Computed values

Task: estimate the RPBE//rev-vdW-DF2 result for SiHCH3* on Si-terminated TiSi(210) (cell axes b < c < a) (remark: the same calculation in rev-vdW-DF2 missed its lab check).
Answer: formation energy (against CH4(g), SiH4(g) and H2(g)) 0.16 eV

Q: What does r2SCAN+rVV10//rev-vdW-DF2 give for Ta(NH2)(HF)F adsorbed on the nitrogen-terminated (10-11) face of epsilon-phase TaN (remark: the same calculation in rev-vdW-DF2 missed its lab check)?
A: The formation energy (against Ta(s), HF(g), NH3(g) and H2(g)) is -4.06 eV.

Q: What does r2SCAN ΔSCF give for an In atom (with a share of the trapped electrons; neighbours O at 2.18, 2.18, 2.27 and 2.27 Å; H at 2.28 Å; nearest metal Zn at 2.86 Å; 1.87 Å from the defect) at an O vacancy holding one H (charge -1; as H on metal; the missing O was bonded to 1 In, 1 Ga and 1 Zn; nearest metals In at 1.9 Å, Ga at 2.1 Å, Zn at 2.1 Å, Ga at 2.8 Å and Ga at 3.2 Å) in amorphous InGaZnO4 (remark: not checked against measurements; a learned potential made the glass; it may ionize in a larger cell; metals trap two of the electrons, and in HSE06 such forms are almost never as stable as charge +1; without the cell's charged background, about 0.2 eV higher per unit of positive charge)?
A: The core-level In 3d binding-energy shift (relative to its element's mean in the defect-free film) is -1.00 eV.

Task: estimate the RPBE//rev-vdW-DF2 result for Ni(CH2CHCH2)2/NiSi(111) with mixed Ni/Si termination (remark: the same calculation in rev-vdW-DF2 missed its lab check).
Answer: adsorption energy (negative if bound) -1.78 eV and formation energy (against Ni(s), CH4(g) and H2(g)) 5.97 eV

Q: What does a collision-limit estimate on ωB97M-V//PBE0-D3(BJ) give for the gas-phase reaction Cd(NEtMe)2 → Cd(NEtMe) + NEtMe (remark: not checked against measurements; unsure, as CCSD(T) disagrees)?
A: The log10 of an upper bound on the high-pressure rate constant in s⁻¹ (200 °C) is -5.2, the log10 of an upper bound on the high-pressure rate constant in s⁻¹ (300 °C) is -0.7 and the log10 of an upper bound on the high-pressure rate constant in s⁻¹ (400 °C) is 2.5.

Q: What does r2SCAN+rVV10//rev-vdW-DF2 give for an adlayer of SiH on Ni(111) (0.85 nm² cell) (remark: not checked against measurements; lies above a mixture of thinner and denser layers in rev-vdW-DF2)?
A: The mean formation energy per adsorbate (10.6 per nm², against SiH4(g) and H2(g)) is -1.20 eV.

Q: What does GGA-PBEsol give for randomly placed interstitial O atoms in VSi2 [P6222] (3.2 per 100 lattice sites) (remark: the interstitials may not be on their most stable site)?
A: The typical distance from O to the nearest O is 4.95 Å, the typical distance from O to the nearest V is 1.95 Å, the typical distance from O to the nearest Si is 1.78 Å, the typical distance from V to the nearest V is 3.07 Å, the typical distance from V to the nearest Si is 2.48 Å and the typical distance from Si to the nearest Si is 2.47 Å.

Q: What does RPBE on rescaled r2SCAN geometries give for a suspended 0.43 nm diameter [100]-oriented nanowire of orthorhombic rhodium silicide [#62] (wire stoichiometry Rh3Si3, 6 atoms in the 1D unit cell, temperature 300 K, axial current flow) (remark: not checked against measurements; partly reconstructed from the ideal cut)?
A: The ballistic conductance is 1.00 G₀, the ballistic conductance per cross-sectional area is 0.513 ×10¹⁵ S/m², the ratio to the bulk's ballistic conductance per area is 4.43 and the ratio to the bulk's conductivity (at the same constant relaxation time) is 9.57.

Q: What does r2SCAN+rVV10 give for monolayer HfSe2 on a polar monolayer of CuInP2Se6 (√3×√3 on 1×1 cells, rotated by 30°, the polar layer strained to fit, as the polar layer's dipole switches from away from HfSe2 to toward it) (remark: not checked against measurements)?
A: The change in energy is -0.94 meV/Å², the change in the electrostatic potential step (vacuum above minus below) is 0.710 V, the change in the valence band offset (HfSe2's edge minus the polar layer's) is -0.336 eV, the change in the conduction band offset (HfSe2's edge minus the polar layer's) is -0.358 eV and the change in the mean electrostatic potential at HfSe2's atoms relative to the polar layer's is 0.343 V.

Task: estimate the r2SCAN+rVV10 result for atomic N adsorbed on bare bixbyite In2O3(111) (coverage of 0.56 × 10¹⁴ cm⁻²) (remark: the gap nearly closes, so it's sensitive to the cell and method; a bond of the surface opens).
Answer: net Bader charge on the adsorbate -0.13 e, vacuum level shift on adsorption -0.22 eV and magnitude of the adsorbate's Hirshfeld spin moment 1.07 μB

Task: estimate the ωB97M-V/SMD//B3LYP-D4 with no outer waters result for the aqueous species In(HO2)(H2O)5²⁺ (octahedral, singlet, ligand bound by 1 O, protonated at O; ligand, in any protonation state: peroxide).
Answer: intrinsic atomic orbital charge on In 1.70 e, intrinsic atomic orbital charge on the HO2 ligand -0.59 e, mean intrinsic atomic orbital charge per water ligand 0.18 e and intrinsic atomic orbital charge on the most positive H 0.448 e

Q: What does RPBE on rescaled rev-vdW-DF2 geometries give for Mo in place of one Ti atom 1.3 Å below the Al-terminated γ-TiAl(110) surface (indices of the four-atom cell) (remark: the same calculation in rev-vdW-DF2 missed its lab check on pure metals)?
A: The substitution energy (Mo taken from solid Mo, Ti returned to solid Ti) is 0.31 eV and the segregation energy (from the like site 4.2 Å deep, negative if this site is favored) is 0.02 eV.

Task: estimate the r2SCAN+rVV10 result for the reaction Hf(NMe2)4 → C8H23HfN4* + H* (by C-H scission; Hf(NMe2)4 = tetrakis(dimethylamido)hafnium) at a full inhibitor layer of trimethylamine (bound by NMe3 → C3H8N* + ½ H2; 3.4 per nm²), less one molecule per cell, on bare tungsten(110) (surface cell area 1.48 nm²).
Answer: reacting C-H distance at the transition state 1.45 Å, reacting H-W distance at the transition state 1.80 Å and reacting C-W distance at the transition state 2.44 Å

Task: estimate the scalar-relativistic CCSD(T) result for an isolated pair of neutral Ca and Ta atoms (lowest electronic state found, relative to the separate atoms) (remark: not checked against measurements; lacks spin-orbit coupling, which matters here).
Answer: interaction energy (1 Å apart) 142.4 eV, interaction energy (1.1 Å apart) 92.37 eV, interaction energy (1.2 Å apart) 60.93 eV, interaction energy (1.3 Å apart) 40.67 eV, interaction energy (1.4 Å apart) 26.98 eV and interaction energy (1.5 Å apart) 17.90 eV

Task: estimate the r2SCAN meta-GGA result for 3C-SiC (F-43m) with Te on 0.926% of the C sites (4.5×10²⁰ cm⁻³) (periodic array of neutral dopants, at the undoped r2SCAN lattice) (remark: the same calculation in HSE06 missed its lab check).
Answer: change from spin-orbit coupling in the optical effective mass (undoped host with as many electrons in rigid bands) 0.0 %

Task: estimate the harmonic transition-state theory on RPBE//rev-vdW-DF2 result for the surface reaction MoI4(ads) + SiH3(ads) → MoI3(ads) + SiH3I(ads) on Si-terminated Mo3Si(110) (remark: a lower minimum lies just before the saddle; only an estimate, as no saddle converged).
Answer: log10 of the forward rate constant in s⁻¹ (200 °C, per site at unit coverages) 2.2, log10 of the forward rate constant in s⁻¹ (300 °C, per site at unit coverages) 4.1 and log10 of the forward rate constant in s⁻¹ (400 °C, per site at unit coverages) 5.4